Calculated properties

crystal  symmetry  system  functional  result
MoMn3As3  C2/m, #12  -  r2SCAN+rVV10  mass density 7.15 g cm⁻³; decomposition energy (negative if stable) 50 meV/atom; cohesive energy per atom 4.00 eV per atom; total DOS at the Fermi energy 0.43 per eV per atom
CaTi3O6  Ia-3, #206  -  r2SCAN  mass density 4.06 g cm⁻³; decomposition energy (negative if stable) 100 meV/atom; cohesive energy per atom 6.52 eV per atom
CsPbBi  Cmc2_1, #36  spin polarization neglected  r2SCAN  mass density 6.82 g cm⁻³; cohesive energy per atom 2.31 eV per atom
Mn2Fe3Ge  P6_3/mmc, #194  -  r2SCAN  mass density 7.32 g cm⁻³; decomposition energy (negative if stable) 77 meV/atom; cohesive energy per atom 4.08 eV per atom; total DOS at the Fermi energy 0.51 per eV per atom